First-principles data

Q: What does GGA-PBEsol give for CdI2Mg3N2 (Cmm2)?
A: The lowest ω_opt(Γ) (< 0 if imaginary) is 62.90 1/cm.

Task: estimate the rev-vdW-DF2 result for Br6FeMn (R3) (+1.2% biaxial strain in the (0001) plane).
Answer: mean atomic volume 27 Å^3/atom

Task: estimate the GGA-PBE result for selenium (P3121).
Answer: hole eff. mass (directional harmonic avg.) 0.221 mₑ
Measurements on Se (P3121) find a hole mass of 1.4 m_e (trigonal, density-of-states).

Task: estimate the DFT-LDA result for Ge2Sb2Se2Te3 (Cm) (+2.4% biaxial strain in the (001) plane).
Answer: calculated energy gap 0.0 eV

Q: What does HSE06@PBE give for MgCdSn2O6 (R3) (+2% biaxial strain in the (0001) plane)?
A: The calculated direct gap Eg,dir is 3.212 eV.

Q: What does r²SCAN give for 14H-silicon carbide (P3m1) (+1.6% uniaxial strain along [1-100], other dimensions held)?
A: The CBM effective mass is 0.45 mₑ.
Measurements on unstrained SiC (α, P63mc) find an electron mass of 0.6 m_e (averaged effective mass).

Q: What does BLYP give for Ni5Pt (Cmmm)?
A: The DOS near EF (about ±0.2 eV) is 1.613 states/eV per atom, the spin polarization P close to the Fermi level is -76.86 % and the maximum spin magnetic moment on a single atom is 0.679 Bohr magnetons.

Q: What does LDA (VWN) give for a sheet of MnBr2 (+0.5% biaxial strain in its plane)?
A: The maximum spin magnetic moment on a single atom is 4.448 Bohr magnetons.